DFT results

Calculations on a neutral Sc vacancy (site 1 of 2) in Sc3FeC3 (space group Cmcm) (28-atom cell) with HSE06 yield an electronic density of states near the Fermi level (within about 0.4 eV) of 0.238 states/eV per atom, a spin polarization near EF of 45.27 %, a M_tot per cell of 8.938 Bohr magnetons and a maximum local spin moment of 1.820 Bohr magnetons. With rVV10, we obtain for a 2D sheet of chromium thiochloride (space group P3m1, trigonal) (3 monolayers) a maximum local spin moment of 2.939 Bohr magnetons, a MAE per atom (> 0 for easy axis) of 0.020 meV/atom, a MAE per unit area of the film (positive for easy axis) of 0.286 mJ/m² and a μ_orb of the most magnetic element of -0.018 Bohr magnetons. With r2SCAN, we obtain for CsRbHgF6 (space group P3m1, trigonal) a cell length a of 6.184 angstrom and a unit-cell parameter c of 4.972 angstrom. Calculations on Mg3Zn5O8 (space group Pm, monoclinic) with r2SCAN yield an electron band mass of 0.27 m₀. Calculations on Ge-site P (PGe) in SrMgGe (space group Pnma, orthorhombic) (1 of 8 replaced) with PBEsol (remark: doubtful) yield a M_tot per cell of 0.316 Bohr magnetons and a maximum local spin moment of 0.014 Bohr magnetons. Calculations on BaEu3H4Cl4 (space group I4mm, tetragonal) with PET-OMat-S (machine-learned potential) yield an enthalpy of formation of -1.6 eV atom⁻¹. Calculations on a (110) slab of Y5PtAu4 (space group P4/mmm, tetragonal) (film thickness 7.5 Å) with PBEsol yield a γ_surf of 1.1 J/m2. With HSE06, we obtain for a (100) slab of InAl2As2Sb (space group I-4m2, tetragonal) (film thickness 8.5 Å) a valence band maximum below the vacuum level of 5.3 eV. Calculations on a 2D sheet of 2H-tungsten telluride (space group P6_3/mmc, hexagonal) (3 monolayers) with r²SCAN+rVV10 yield an E_vac − E_CBM of 3.7 eV. Calculations on Sb-site Sn (SnSb) in LiCa3SbO6 (space group R-3c, rhombohedral) (1 of 4 replaced) with HSE06 yield a substitutional energy of 2.9 eV. With r²SCAN+SOC, we obtain for Ir4CuAl5 (space group P4/mmm) an electronic density of states near the Fermi level (within about 0.2 eV) of 0.180 states/eV per atom. Calculations on a (11-20) film of BaRhTeO6 (about 8 Å thick (on the ordered crystal's own axes)) with r2SCAN yield an electronic density of states near the Fermi level (within about 0.2 eV) of 0.205 states/eV per atom, a spin polarization near EF of -99.90 % and a maximum local spin moment of 0.608 Bohr magnetons. Calculations on RuH (space group Fm-3m) with LDA (remark: doubtful: it includes the strain energy of another functional's geometry) yield an enthalpy of formation of 0.0 eV atom⁻¹. With MACE-MPA-0 (machine-learned potential), we obtain for a neutral Pd-on-Ni antisite in ScPdNi4 (space group F-43m) (24-atom cell, from the pure elements) a formation enthalpy of 0.1 eV. Calculations on a (110) slab of magnesium sulphate (space group I4_1/amd, tetragonal) (film thickness 4.7 Å) with r2SCAN yield a calculated energy gap of 5.8 eV. With r²SCAN+D3(BJ), we obtain for a 2D sheet of mercuric selenide (space group Pnma, orthorhombic) (2 monolayers) an E_vac − E_CBM of 4.4 eV. With r2SCAN, we obtain for a neutral Zn vacancy (VZn) (site 1 of 2) in Hf4CuZn3 (space group P4/mmm, tetragonal) (calculated in a cell of 32 atoms) an electronic density of states near the Fermi level (within about 0.4 eV) of 0.797 states/eV per atom. Calculations on Rb2NiF5 (space group P4/mmm, tetragonal) with PBEsol yield an electronic density of states near the Fermi level (within about 0.4 eV) of 0.214 states/eV per atom. With AM05, we obtain for MgAg2TiS4 (space group I-4, tetragonal) a hole effective mass (harmonic mean over directions) of 1.039 m₀, a c11 of 72.66 GPa, a c12 of 56.77 GPa, a c13 of 56.69 GPa and a c33 of 69.57 GPa. Calculations on O-site N (NO) in Li8PtO6 (space group R-3, rhombohedral) (doped with 16.7% nitrogen) with BLYP yield a M_tot per cell of 1 Bohr magnetons and a maximum local spin moment of 0.498 Bohr magnetons. Calculations on a (100) slab of VSiSb (space group P4/nmm, tetragonal) (film thickness 7.0 Å) with HSE06 yield a vacuum work function of 4.2 eV. Calculations on the (001) surface of La4YSe5 (space group I4/m) (9.0 Å film) with r2SCAN yield a vacuum work function of 2.2 eV. With r²SCAN+SOC, we obtain for Pb substituting for Si in TcSi (space group P213) (1 in 16) an electronic density of states near the Fermi level (within about 0.4 eV) of 0.673 states/eV per atom. With r²SCAN-L, we obtain for Zn-site Cd (CdZn) in Cu3Zn (space group I4/mmm, tetragonal) (1 of 9 replaced) (remark: doubtful: it includes the strain energy of another functional's geometry) a substitutional energy of 0.7 eV.